First-principles data

r2SCAN + T-matrix and Boltzmann transport run on β-silicon nitride, vanadium replacing Si, charge -1, 2 unpaired electrons, no free-carrier scattering, 1e20 defects/cm³, averaged over directions (remark: this method missed its lab check on dopants that give free carriers; the defect's scattering is probably a little low; leaves out scattering by the defect's spin or reorientation; this method makes the pure crystal's conductivity far too high) finished: lattice thermal conductivity (T = 300 K, boundary mean free path Λb = 20 nm) = 17.1 W/m-K, lattice thermal conductivity (T = 300 K, boundary mean free path Λb = 100 nm) = 31.3 W/m-K, lattice thermal conductivity (T = 300 K, boundary mean free path Λb = 1000 nm) = 52.3 W/m-K
r2SCAN + T-matrix and Boltzmann transport run on 4H-silicon carbide, Y replacing C (Y_C), 4H polytype, quasi-cubic (k) C site, charge +3, Y relaxed off the site, like an interstitial beside a vacancy, no free-carrier scattering, averaged over directions (remark: this method missed its lab check on dopants that give free carriers; the defect's scattering is probably a little low) finished: kL (300 K, defect conc. 1e17 cm⁻³) = 424 W/m-K, lattice thermal conductivity κL (300 K, 1e18 defects/cm³) = 390 W/m-K, κ_lat(300 K) at a defect concentration of 1×10¹⁹ cm⁻³ = 272 W/m-K, phonon thermal conductivity at room temperature and a defect density of 1 × 10²⁰ cm⁻³ = 125 W/m-K
r2SCAN + T-matrix and Boltzmann transport run on zinc-blende gallium phosphide, O replacing P (O_P), charge +1, no free-carrier scattering, 1e20 defects/cm³ (remark: this method missed its lab check on dopants that give free carriers; the defect's scattering is probably a little low) finished: lattice thermal conductivity (T = 300 K, boundary mean free path Λb = 20 nm) = 6.42 W/m-K, lattice thermal conductivity (T = 300 K, boundary mean free path Λb = 100 nm) = 13.2 W/m-K, lattice thermal conductivity (T = 300 K, boundary mean free path Λb = 1000 nm) = 21.2 W/m-K
r2SCAN + T-matrix and Boltzmann transport run on alpha-Al2O3 (R-3c), Ba on Al's site, charge -1, Ba relaxed off the site, no free-carrier scattering, averaged over directions (remark: this method missed its lab check on dopants that give free carriers; the defect's scattering is probably a little low) finished: kL (300 K, defect conc. 1e17 cm⁻³) = 39.5 W/m-K, lattice thermal conductivity κL (300 K, 1e18 defects/cm³) = 39.2 W/m-K, κ_lat(300 K) at a defect concentration of 1×10¹⁹ cm⁻³ = 36.6 W/m-K, phonon thermal conductivity at room temperature and a defect density of 1 × 10²⁰ cm⁻³ = 25.8 W/m-K, phononic thermal conductivity at room temperature with 1 × 10²¹ defects per cubic centimetre = 11.2 W/m-K
HSE06 (partly with r2SCAN force constants) + T-matrix and Boltzmann transport run on 2H-aluminum nitride, C interstitial (C_i), charge -2, no free-carrier scattering, 1e20 defects/cm³, averaged over directions (remark: the same calculation in r2SCAN missed its lab check on dopants that give free carriers; the defect's scattering is probably a little low; from a small supercell, whose images affect the defect strongly) finished: lattice thermal conductivity (T = 300 K, boundary mean free path Λb = 20 nm) = 26.2 W/m-K, lattice thermal conductivity (T = 300 K, boundary mean free path Λb = 100 nm) = 51.0 W/m-K, lattice thermal conductivity (T = 300 K, boundary mean free path Λb = 1000 nm) = 83.6 W/m-K
PBEsol (partly with r2SCAN force constants) + T-matrix and Boltzmann transport run on wurtzite indium nitride (P63mc), Mg replacing In (Mg_In), charge -1, no free-carrier scattering, 1e20 defects/cm³ (remark: the same calculation in r2SCAN missed its lab check on dopants that give free carriers; the defect's scattering is probably a little low; the host's gap nearly or wholly closes in this functional) finished: 300 K lattice thermal conductivity k⊥c = 63.6 W/m-K, κL ∥ c at room temperature = 67.5 W/m-K
r2SCAN + T-matrix and Boltzmann transport run on B4 zinc oxide, Hf replacing Zn (Hf_Zn), charge +2, no free-carrier scattering, 1e20 defects/cm³, averaged over directions (remark: this method missed its lab check on dopants that give free carriers; the defect's scattering is probably a little low; the change in the bonds probably reaches beyond the atoms calculated) finished: lattice thermal conductivity (T = 300 K, boundary mean free path Λb = 20 nm) = 8.69 W/m-K, lattice thermal conductivity (T = 300 K, boundary mean free path Λb = 100 nm) = 14.4 W/m-K, lattice thermal conductivity (T = 300 K, boundary mean free path Λb = 1000 nm) = 19.7 W/m-K
HSE06 (partly with r2SCAN force constants) + T-matrix and Boltzmann transport run on wurtzite gallium nitride (P63mc), B replacing Ga (B_Ga), neutral, 1e20 defects/cm³, averaged over directions (remark: the same calculation in r2SCAN missed its lab check; from a small supercell, whose images affect the defect strongly) finished: κ_lat at room temperature with the defects modeled as pure mass disorder = 169 W/m-K, κL (300 K, defect IFC perturbation only) = 177 W/m-K
HSE06 (partly with r2SCAN force constants) + T-matrix and Boltzmann transport run on cubic carbon (Fd-3m), B substitutional (B_C), neutral, 1 unpaired electron, 1e20 defects/cm³ (remark: the same calculation in r2SCAN missed its lab check; leaves out scattering by the defect's spin or reorientation; the change in the bonds probably reaches beyond the atoms calculated; rough, as its electronic state depends on the k-points; the force constants are rough) finished: lattice thermal conductivity (T = 300 K, boundary mean free path Λb = 20 nm) = 72.2 W/m-K, lattice thermal conductivity (T = 300 K, boundary mean free path Λb = 100 nm) = 247 W/m-K, lattice thermal conductivity (T = 300 K, boundary mean free path Λb = 1000 nm) = 714 W/m-K
HSE06 (partly with r2SCAN force constants) + T-matrix and Boltzmann transport run on cubic BAs (F-43m), C on As's site, charge -1, no free-carrier scattering, 1e20 defects/cm³ (remark: the same calculation in r2SCAN missed its lab check on dopants that give free carriers; from a small supercell, whose images affect the defect strongly) finished: κ_lat at room temperature with the defects modeled as pure mass disorder = 241 W/m-K, κL (300 K, defect IFC perturbation only) = 375 W/m-K
PBEsol (partly with r2SCAN force constants) + T-matrix and Boltzmann transport run on bixbyite indium oxide, Cl replacing O (Cl_O), charge +1, no free-carrier scattering, 1e20 defects/cm³ (remark: the same calculation in r2SCAN missed its lab check on dopants that give free carriers; the defect's scattering is probably a little low) finished: lattice thermal conductivity (T = 300 K, boundary mean free path Λb = 20 nm) = 3.34 W/m-K, lattice thermal conductivity (T = 300 K, boundary mean free path Λb = 100 nm) = 5.43 W/m-K, lattice thermal conductivity (T = 300 K, boundary mean free path Λb = 1000 nm) = 9.10 W/m-K
r2SCAN + T-matrix and Boltzmann transport run on cubic zinc selenide, Sn replacing Zn (Sn_Zn), charge +2, no free-carrier scattering, 1e20 defects/cm³ (remark: this method missed its lab check on dopants that give free carriers; the change in the bonds probably reaches beyond the atoms calculated) finished: κ_lat at room temperature with the defects modeled as pure mass disorder = 16.1 W/m-K